Nb3Al5 (space group Pmmm, #47), +0.75% (001) biaxial strain
functional: PBEsol
remark: doubtful
strain energy per atom: 1.225 meV/atom

NaMgHBr2 (space group Pmmm, #47), at 2 GPa
functional: PBE
atomic volume: 20.8 Å^3/atom

La2BiAlO6 (space group Fm-3m, #225)
functional: PBEsol
ΔE_f: -2.50 eV atom⁻¹

NiSi3P4 (space group I-42m, #121), +4.5% uniaxial deformation along [110], cell otherwise fixed
functional: LDA
average nearest-neighbor distance ⟨d_NN⟩: 2.203 angstrom
shortest Ni–neighbor distance in the first coordination shell: 2.152 angstrom
maximum first-shell Ni–neighbour separation r_max: 2.163 angstrom

GaAlAsSb (space group Pmm2), on the lattice of GaAlPSb
functional: PET-MAD-S 1.6 (machine-learned potential)
remark: without LO-TO splitting
maximum zone-center phonon frequency (no LO-TO splitting): 367 1/cm

NbWS2Se2, sheet
functional: PBEsol
unit-cell edge length a: 3.296 angstrom
b lattice parameter: 5.720 angstrom
average nearest-neighbor distance ⟨d_NN⟩: 2.451 angstrom
thickness d from the bottommost to the topmost atom: 3.245 angstrom
shortest S–neighbor distance in the first coordination shell: 2.395 angstrom
maximum first-shell S–neighbour separation r_max: 2.461 angstrom

lanthanum aluminate (space group Imma, #74)
functional: r2SCAN
remark: doubtful: it includes the strain energy of another functional's geometry
ΔE_f: -3.68 eV atom⁻¹
measured: LaAlO3 (perovskite, R-3c): formation enthalpy = -1801.6 kJ/mol, or -3.7345 eV/atom (298 K)

Al3P2As (space group P3m1, #156)
functional: PBE
average electron effective mass: 0.33 m_0